First-principles data

Formula & Symmetry & Case & Functional & Remark & Result \\
\hline
(101)-oriented α-cristobalite SiO$_{2}$ with a single-silanol surface concentration of 4.9 × 10¹⁴ cm⁻² & - & surface O atom (bonded to H and Si, and to Hf of the adsorbate; level with the adsorbate-free surface's top heavy atom) beside the adsorbed product of the step O-HfCl3* + glycol → O-HfCl2(OCH2CH2OH)* + HCl (earlier: HfCl4 binds at O-H and loses Cl as HCl), adsorbed at a surface density of 0.61 × 10¹⁴ per cm² & r2SCAN ΔSCF on r2SCAN+rVV10 geometries & its lab check passed, but had no case like this; the product may have lower forms & O 1s binding energy (referenced to the vacuum level of the adsorbate-free surface, calibrated to one measured line) 539.58 eV; ΔBE(O 1s) vs. the substrate peak 1.61 eV; O 1s initial-state shift vs. the substrate line 1.45 eV; final-state relaxation term in BE(O 1s) − BE(substrate O 1s) 0.16 eV \\
isolated neutral B–Sr diatomic system & - & lowest-energy electronic solution found, vs. two non-interacting atoms & scalar-relativistic Hartree-Fock & not checked against measurements & interaction energy at a separation of 1.5 Å 8.215 eV; interaction energy at a separation of 1.6 Å 6.004 eV; interaction energy at a separation of 1.8 Å 2.886 eV; interaction energy at a separation of 2 Å 1.009 eV; interaction energy at a separation of 2.2 Å -0.018 eV \\
Pca2₁ ZrO$_{2}$ with Al on 6.25% and Ta on 6.25% of the cation sites & - & zero stress, one Zr$_{28}$Al$_{2}$Ta$_{2}$O$_{64}$ special quasirandom structure (SQS) & HSE06 & not checked against measurements & polycrystalline bulk modulus in the Hill approximation 175 GPa; Hill average of the shear modulus, μ$_{H}$ 94 GPa \\
isolated neutral Ar–Re diatomic system & - & lowest-energy electronic solution found, head-on encounter, energy as E$_{CM}$ & scalar-relativistic MP2 & not checked against measurements & apsis of the collision at 300 eV 0.838 angstrom; apsis of the collision at 1000 eV 0.602 angstrom \\
isolated neutral O–Cu diatomic system & - & lowest state identified, negative values mean the copper end is negative & scalar-relativistic r2SCAN & - & dipole moment at R = 0.125 Å -0.84 D; dipole moment at R = 0.15 Å -0.24 D; dipole moment at R = 0.2 Å 0.16 D; dipole moment at R = 0.25 Å 0.39 D; dipole moment at R = 0.3 Å 0.84 D; dipole moment at R = 0.35 Å 0.70 D \\
hydroxyl-terminated monoclinic HfO$_{2}$($\bar{1}$11) with 2.3 terminal and 2.3 bridged OH per nm² & - & band of the C-C stretch of CH3 bonded to C (mixed with the skeletal bend at Zn bonded to C and two O; one mode per cell) at the reacting site after the step O-H* + ZnEt2 → O-ZnEt* + C2H6, 1.3 nm² surface cell & rev-vdW-DF2 & not checked against measurements; the product may have lower forms & infrared band strength per cell for out-of-plane polarisation 0.0 km/mol \\
a free-standing (011) film of 8 cation layers cut from polar orthorhombic (Pca21) ZrO2 & - & polar axis c, in-plane lattice relaxed, with areas as cut, with 1 × (OH⁻ added on the positive face and H⁺ added on the negative face) per 38 Å² cell & LDA on r2SCAN+rVV10 geometries & not checked against measurements; sensitive to the arrangement of H & vacuum level offset ΔE$_{vac}$ (positive polar face minus negative polar face) 0.69 eV \\
alpha-quartz GeO2 & P3121 & Al on Ge's site, in its lowest form at each charge & HSEsol & not checked against measurements & min eig(P$_{ij}$), elastic dipole tensor, q = -1, E$_{F}$ − E$_{VBM}$ = 0 (positive for expansion) -0.6 eV; middle eigenvalue of the elastic dipole tensor, charge state -1, E$_{F}$ at the valence band maximum (positive for lattice expansion) 0.6 eV; largest eigenvalue of the defect force-dipole tensor at charge -1, with the Fermi level at the valence band edge (positive when the defect expands the lattice) 1.8 eV \\
scission of surface-bound CCHCHCHCCC into surface-bound CCHCHCHC and C2 on the Al/Ni termination of NiAl(110) & - & - & r2SCAN+rVV10//rev-vdW-DF2 & not checked against measurements & ΔE$_{rxn}$ (species adsorbed separately) -0.27 eV \\
isolated neutral N–Mg diatomic system & - & lowest-energy electronic solution found, vs. two non-interacting atoms & scalar-relativistic CCSD(T) & not checked against measurements & interaction energy at a separation of 0.07 Å 10908.0 eV; interaction energy at a separation of 0.1 Å 6479.8 eV; interaction energy at a separation of 0.125 Å 4547.8 eV; interaction energy at a separation of 0.15 Å 3354.2 eV; interaction energy at a separation of 0.2 Å 2034.0 eV; interaction energy at a separation of 0.25 Å 1341.8 eV \\
bare Cu(111) slab & - & pentakis(dimethylamido)tantalum adsorbed, surface cell area 0.88 nm² & transition-state theory on optB88-vdW//r2SCAN+rVV10 & not checked against measurements; crowded by its periodic images & activation energy for molecular desorption from the Arrhenius equation at 250 °C 1.31 eV; log10[k$_{des}$,mol (s⁻¹)] at 150 °C 2.6; log10[k$_{des}$,mol (s⁻¹)] at 250 °C 5.6; log10[k$_{des}$,mol (s⁻¹)] at 350 °C 7.6; log10[k$_{des}$,mol (s⁻¹)] at 450 °C 9.1 \\
gas-phase ion-pair formation e⁻ + GaMe2 → GaMe⁺ + CH3⁻ + e⁻ & - & - & B2GP-PLYP-D3(BJ)//ωB97X-D3(BJ) & not checked against measurements & minimum energy thermochemically required for the reaction at 0 K 9.19 eV \\